Formula & Space group & Method & Compression modulus [GPa] \\
\hline
BaIn$_2$ & Imma & MACE-MPA-0 (machine-learned potential) & 29 \\